First-principles data

amorphous SiO2 with 4.1×10¹⁴ OH/cm², reaction O-H* + AlCl3 → O-AlCl2* + HCl, simulation cell cross-section 1.45 nm²
functional: optB88-vdW//r²SCAN+rVV10
remark: r2SCAN+rVV10 missed its lab check on barriers; one patch of a glass that a learned potential made; the slab has a lower form
transition-state energy (relative to the separated reactants): -1.09 eV